With HSE06 (partly with r2SCAN force constants) + T-matrix and Boltzmann transport, we obtain for Na on Si's site in 4H-SiC (P63mc) (4H polytype, quasi-cubic (k) Si site, charge -3, no free-carrier scattering, 1e20 defects/cm³, averaged over directions) (remark: the same calculation in r2SCAN missed its lab check on dopants that give free carriers; the defect's scattering is probably a little low; from a small supercell, whose images affect the defect strongly) a thermal conductivity (lattice part, 200 K) of 414 W/(m·K), a thermal conductivity (lattice part, 400 K) of 168 W/(m·K) and a thermal conductivity (lattice part, 600 K) of 111 W/(m·K).